Simulation summary

According to AM05+U, orthorhombic ordered Ba0.5Sr0.5Hf0.5Ti0.5O3 (space group Pmmm) has an average volume per atom of 13.3 Å³/atom.